Simulation summary

Crystal  System  Functional  Remark  P.E. w.r.t. the resting slab and a non-interacting projectile [eV]
Si(110) with one chemisorbed hydrogen atom on every atop site  one impact of a neutral 25 eV Ar atom, perpendicular incidence, path 1.30 Å from H lying 1.2 Å above the top and 1.31 Å from Si lying at the top itself, slab temperature 0 K, at the time of largest force on the projectile  DFT (r2SCAN)  not checked against measurements; one trajectory, not a mean  15.15